GGA-PBEsol gives Mn3CoCu2Al6 [P4/mmm] a V/N of 12.5 A^3/atom.
GGA-PBEsol gives CaPbSe2 [R-3m] a softest optical mode frequency at q = 0 (negative if unstable) of 65.42 cm-1.